formula & symmetry & system & method & mean atomic volume [Å³ per atom] \\
\hline
ZrTaV₂Si₄ & Pmmm, no. 47 & - & MACE-MPA-0 (machine-learned potential) & 14.8 \\
lanthanum lutetium oxide & P6₃/mmc, no. 194 & - & PBEsol & 15.8 \\
CdC6 & P6/mmm & at 4.5 GPa & PET-OMat-S (machine-learned potential) & 14.0 \\
Ga₄TeSe₂S & P3m1, no. 156 & - & PET-MAD-S 1.6+D3(BJ) (machine-learned potential) & 24.9 \\
L11 PtCu & - & - & LAK & 14.3 \\
Mg5Zn3Se6Te2 & P1 & P1 order with 58% unlike pairs & PET-MAD-S 1.6+D3(BJ) (machine-learned potential) & 26.1 \\
PbBrI & R3m, no. 160 & - & optB88-vdW & 40.4 \\
GeTiO₄ & P312, no. 149 & - & PBEsol & 21.4 \\
GeSi₇ & P4̄3m, no. 215 & biaxial ε∥ = -1.2%, (001) plane & Tersoff (force field) & 20.1 \\
Nb2S3Se & Pm & - & PBE+D3(BJ) & 19.1 \\
Ga₄TeSeS₂ & Amm2, no. 38 & - & MACE-MPA-0 (machine-learned potential) & 24.6 \\
ZrTiWSi6 & P2 & +1.5% biaxial strain in the (001) plane & r²SCAN & 14.9 \\